Calculated properties

| Compound | Case | Functional | Remark | Net Ru growth per cycle (100 °C) [atoms/nm²] | Net Ru growth per cycle (200 °C) [atoms/nm²] |
|---|---|---|---|---|---|
| thermal Ru ALD recipe on Ru(0001) with Ru(CH2CHCH2)2(cycloocta-1,5-diene) dosed first and (CH3)3CNH2 second | doses: 10 Pa for 2 s then 100 Pa for 10 s, with 5 s purges, cod: 1,5-cyclooctadiene | a mean-field microkinetic model on RPBE//rev-vdW-DF2 (worse than guessing on published processes) | this model missed its lab check; the model has no sink for the precursor's carbon, so any that stays limits growth; no growth of Ru; that may be false, as this functional puts deposition too far uphill | 0.00 | 0.00 |